Simulation summary

HgS5Zn4 [R3m, no. 160], [0001], [11-20] shear strain component = +2.4% by DFT-PBE → hole effective mass m_h* harmonically averaged over directions 0.457 m_0, strain energy per atom 0.808 meV/atom, σ_shear 0.510 GPa
Al3GaN4 [P3m1, no. 156] by DFT-PBE → hole effective mass m_h* harmonically averaged over directions 0.776 m_0